Simulation summary

compound & symmetry & case & theory & result \\
\hline
monoclinic Cd$_{4}$ZnMgS$_{2}$Se$_{4}$ & Cm, No. 8 & - & HSE06 & average distance d$_{avg}$ from Zn to the 4 nearest atoms 2.484 Å; average distance d$_{avg}$ from Cd to the 4 nearest atoms 2.621 Å \\
CaS2O6 & - & sheet & MS1 & valence band maximum below the vacuum level 8.55 eV \\